{"compound": "pyrite-type NiP2", "experiment": "NiP2 (C2/c): formation enthalpy = -129.3 kJ/mol (298 K, relative to white phosphorus)", "method": "r2SCAN", "ΔE_f [eV atom⁻¹]": -0.43}
{"compound": "NbSe2Cl2", "space_group": "C2/m", "method": "optB86b-vdW", "ΔE_f [eV atom⁻¹]": -1.06}
{"compound": "FeRuP8", "space_group": "C2", "method": "r2SCAN", "ΔE_f [eV atom⁻¹]": -0.42}
{"compound": "orthorhombic Li9Cu4Cl7", "space_group": "Cmmm", "method": "optB86b-vdW", "ΔE_f [eV atom⁻¹]": -1.35}